Within PBEsol0, wurtzite AlN in P63mc (-4.5% biaxial strain in the (11-20) plane) is found to have a theoretical direct band gap of 6.275 eV. When unstrained AlN (wurtzite, P63mc) is measured, the band gap is 6.1 eV (0 K).

vanadium pentasulfide in I4/mmm was studied in r2SCAN (remark: doubtful: it includes the strain energy of another functional's geometry), where its energy relative to the Cmmm phase equals 135.5 meV/atom.